La₈P₄Se₂S [#12] (uniaxial [010] strain of -0.8%) was studied in HSE06, where its theoretical bandgap equals 0.0 eV.
Within HSE06, MgCd₂Zn₄Te₇ [#160] (P = 4 GPa) is found to have a theoretical bandgap of 2.0 eV.